{"compound": "H loss from cyclic CH2CH2CH2CHCH* to cyclic CH2CH2CHCHCH* and adsorbed H on Si-terminated Mo3Si(110)", "method": "harmonic transition-state theory on r2SCAN+rVV10//rev-vdW-DF2", "remark": "the same calculation in rev-vdW-DF2 missed its lab check on barriers", "log10 of the forward rate constant in s⁻¹ at 200 °C": 5.9, "log10 of the forward rate constant in s⁻¹ at 300 °C": 7.2, "log10 of the forward rate constant in s⁻¹ at 400 °C": 8.1, "log10 of the backward rate constant in site⁻¹ s⁻¹ at 300 °C and unit coverages": 8.4, "log10 γ at 300 °C, γ = reaction probability per gas-surface collision": -3.2}
{"compound": "dissociation of adsorbed SiH2Cl into adsorbed SiH2 and Cl on Ir(111)", "method": "harmonic transition-state theory on RPBE//rev-vdW-DF2", "remark": "further bonds break past the saddle", "log10 of the forward rate constant in s⁻¹ at 200 °C": 8.6, "log10 of the forward rate constant in s⁻¹ at 300 °C": 9.4, "log10 of the forward rate constant in s⁻¹ at 400 °C": 9.9, "log10 of the backward rate constant in site⁻¹ s⁻¹ at 300 °C and unit coverages": 8.2}